Simulation summary

formula & symmetry & theory & result \\
\hline
CdLiFrSe$_{2}$ & I$\bar{4}$m2 & r2SCAN+rVV10 & DOS effective mass m$_{d}$* of the conduction band 0.19 m_0; 300 K effective density of conduction-band states N$_{C}$ 2.1e+18 per cm³; energy distance from the lowest conduction band to the next 1.68 eV; effective mass of a hole (m*$_{h}$) 1.4 m_0; valence band DOS mass 1.5 m_0; valence-band effective DOS at 300 K 4.7e+19 per cm³ \\
V2Pd9Zn & P4/mmm & DFT (r2SCAN) & average QTAIM charge of V 1.30 e; average QTAIM charge of Pd -0.35 e; average QTAIM charge of Zn 0.53 e \\
SnIn$_{4}$Se$_{7}$ & Pc & hybrid DFT (HSE06) & calculated smallest direct band-gap energy E$_{g}$,dir 2.24 eV; calculated E$_{gap}$ with SO coupling 2.14 eV; calculated SOC-corrected minimum direct gap 2.14 eV \\
PtMg$_{5}$Y & Cmcm & DFT (r2SCAN) & bare plasma frequency ω$_{pl}$ 4.22 eV; RMS Fermi velocity 6.14 ×10⁵ m/s; ρ·λ 18.2 ×10⁻¹⁶ Ω m²; lowest plasma frequency ω$_{p}$ 3.14 eV; maximum plasma energy ħω_p 5.47 eV; resistivity × MFP along the best axis 11.3 ×10⁻¹⁶ Ω m² \\